Formula & Space group & Theory & Bulk modulus K [GPa] \\
\hline
Ba$_{3}$Cu$_{3}$Sc$_{4}$O$_{12}$ & I4/mcm, No. 140 & r²SCAN & 134 \\
SrGe$_{2}$ & R$\bar{3}$m, No. 166 & r²SCAN & 52 \\
Sr$_{2}$NiN$_{2}$ & I4/mmm, No. 139 & r²SCAN & 77 \\
orthorhombic Ga$_{6}$Fe$_{6}$Er & Immm & r²SCAN & 129 \\